Simulation summary

At the r2SCAN+rVV10 level, monoclinic K2Cu2CrTe4 (#12) shows a field gradient Vzz (K) of -0.89 ×10²¹ V/m², a field gradient's asymmetry (K) of 0.01, a quadrupole coupling size (K) of 1.30 MHz, a highest NQR line (K) of 0.648 MHz, a field gradient Vzz (Cu) of 2.45 ×10²¹ V/m² and a field gradient's asymmetry (Cu) of 0.98.
According to r2SCAN, tetragonal Ni2RuZn (#123) has a volume of 12 Å³/atom.